First-principles data

formula; symmetry; experiment; theory; result
Na2LiSbSe3; P2_12_12_1, no. 19; -; r2SCAN+rVV10; "largest Brillouin scattering figure of merit n⁷p²/ρv 1065 10⁻⁹ m² s/kg; mean refractive index change per unit pressure 48.04 10⁻³ per GPa; maximum stress-optic coefficient 50.23 per TPa; largest longitudinal-mode acousto-optic figure of merit 142.03 10⁻¹⁵ s³/kg"
SnF3; Fm-3m; -; DFT-r2SCAN; "mass per unit volume 3.54 g cm⁻³; energy relative to the most stable decomposition products 36 meV atom⁻¹; E_coh per atom 4.04 eV/atom"
low-temperature monoclinic BaBiO3; P21/c; BaBiO3 (orthorhombic): density = 7.88 g/cm³; DFT-r2SCAN; "mass per unit volume 7.90 g cm⁻³; energy relative to the most stable decomposition products -21 meV atom⁻¹; E_coh per atom 4.56 eV/atom"
HoAs; Fm-3m; -; PBEsol, fully quasi-harmonic; mean linear thermal expansion coefficient at 300 K (full QHA, PBEsol) 10.2 10⁻⁶/K
Ba3Ga2Se6; C2/c, no. 15; -; r2SCAN+rVV10; "mass per unit volume 5.16 g cm⁻³; energy relative to the most stable decomposition products 10 meV atom⁻¹; E_coh per atom 4.31 eV/atom"
KYGe4; P-3m1; -; DFT-PBEsol; magnetic moment 0.00 μB per atom
ZnSeS2; Ama2, no. 40; -; DFT-r2SCAN; ΔH_f -0.34 eV/atom
CdIBr; Pmmn, no. 59; -; r2SCAN, of the electrons alone, at long wavelengths; "refractive index anisotropy (Δn) 0.169; refractive index (RI) 2.079"